compound; symmetry; system; functional; remark; harmonic wavenumber [cm-1]
InGaZnO₄ (IGZO); No. 10; Zn-on-Ga antisite next to the H interstitial, Ga and Zn ordered in rows, charge 0, Cs symmetry, local vibrational mode: the highest of 3, mainly a stretch of O-H; RPBE at r2SCAN's lattice; rough, as the stretch pulls hard on its neighbours; 3451